Computed values

At the DFT-PBEsol level, trigonal B3Al3P2Sb4 [P3m1] shows a density of states within about 0.4 eV of the Fermi level of 0.340 states/eV per atom. According to DFT-r2SCAN, monoclinic Ga2InPSb2 [Cm] has a density of states within about 0.4 eV of the Fermi level of 0.074 states/eV per atom. At the HISS level, WTlOI2Br2 [C2/m] shows a density of states within about 0.4 eV of the Fermi level of 0.333 states/eV per atom. At the r2SCAN+rVV10 level, hexagonal Fe6BGe2 [P-62m] shows a density of states within about 0.4 eV of the Fermi level of 0.445 states/eV per atom, a spin polarisation near the Fermi level of -62.81 % and a largest spin moment on one atom of 2.545 μB.